Calculated properties

interstitial H in amorphous In-Si-Zn oxide (In:Si:Zn = 3:1:2), 18 sampled sites that can trap electrons, Fermi level at the conduction band minimum by HSE06 (relaxed in HSE06) (remark: a learned potential made the glass; not checked against measurements) => percentage of sites favoring the +1 charge state energetically 100 %
gaseous Zr(MeCp)2(OMe), name: methoxobis(methylcyclopentadienyl)zirconium by binary-encounter-Bethe (BEB) theory on G0W0 levels//ωB97X-D3(BJ) (remark: not checked against measurements) => total ionization cross section at an incident electron energy of 8 eV 0.708 Å², total ionization cross section at an incident electron energy of 10 eV 2.28 Å², total ionization cross section at an incident electron energy of 12 eV 4.50 Å², total ionization cross section at an incident electron energy of 15 eV 8.98 Å², total ionization cross section at an incident electron energy of 20 eV 17.8 Å², total ionization cross section at an incident electron energy of 30 eV 30.1 Å²
WO₃ glass, reaction W-O + HF → W-F + H-O of one molecule with one W-O bond, attack on W bonded to 5 O, cleaving one 1.76 Å bond to O that bridges 2 W at 126°, site chosen for low product energy by PBE0-D3(BJ) on r2SCAN+rVV10 geometries (remark: a learned potential made the glass; its cells are open ones, with large voids) => calculated band gap E_g at Γ of the pristine host (no molecule present) 4.34 eV
a single Mg adatom on Au(100) by transition-state theory on PBEsol with r2SCAN+rVV10's prefactor (remark: the same calculation in r2SCAN+rVV10 missed its lab check on barriers; the prefactor is assumed, and may be tenfold off) => single-path rate of place exchange between adatom and surface atom at 25 °C 3.9e+06 s⁻¹, single-path rate of place exchange between adatom and surface atom at 100 °C 6.8e+07 s⁻¹, single-path rate of place exchange between adatom and surface atom at 250 °C 1.8e+09 s⁻¹, single-path rate of place exchange between adatom and surface atom at 400 °C 1.1e+10 s⁻¹
a shorted capacitor of wurtzite Al0.75Y0.25N (0001) between N-ended HfN(111) electrodes, 8 cation planes thick, ordered alloy with zigzag chains of the rarer cation, rock-salt HfN strained to fit the film, abrupt single-domain model, at the interface that the polarization points toward by r2SCAN+rVV10 (remark: not checked against measurements; an electrode reconstructed) => areal density of Al(film)–N(electrode) contacts 8.1 per nm², minimum Al(film)–N(electrode) interatomic distance d_min 1.92 angstrom, average contact length d_avg from aluminum in the film to nitrogen in the electrode 1.94 angstrom, areal density of Y(film)–N(electrode) contacts 2.7 per nm², minimum Y(film)–N(electrode) interatomic distance d_min 2.25 angstrom, average contact length d_avg from yttrium in the film to nitrogen in the electrode 2.25 angstrom
hydroxylated monoclinic HfO2(001), with 7.6 bridging OH per nm², F atom (bonded to H, and to Hf of the surface; donating an H bond to O) of intact adsorbed HF, coverage 0.95 per nm² by HSE06 ΔSCF on r2SCAN+rVV10 geometries (remark: not checked against measurements; at best metastable, as a reacted form is lower) => E_B(F 1s) − E_B(F 1s, F bonded to H in HF gas) -3.02 eV
3C-SiC (F-43m), P on Si's site next to a vacancy of Si, 3C polytype, charge 0, spin 3/2, about Cs symmetry, nucleus: Si with 4 C at 1.84 to 1.90 Å, 1.84 Å from the atom with the most spin, mean of 2 alike by PBEsol on HSE06 geometries => local spin population from Voronoi analysis 0.014 electrons
amorphous In-Ga-Zn oxide (In:Ga:Zn = 5:1:6), nearest metal to an H on metal at an O vacancy holding one H (charge +1) by LAK on r2SCAN geometries (remark: such values missed their lab check, which had only other elements; a learned potential made the glass; some sites include a lasting rearrangement of the glass) => ¹¹⁵In C_Q magnitude (mean of 7 In sites) 277 MHz, min. absolute ¹¹⁵In QCC (C_Q, 7 In sites) 138 MHz, unsigned quadrupolar coupling C_Q of the ¹¹⁵In nucleus, greatest value among 7 sites where the species is In 426 MHz, 1σ dispersion in the magnitude of C_Q (e²qQ/h) for ¹¹⁵In over 7 indium sites 101 MHz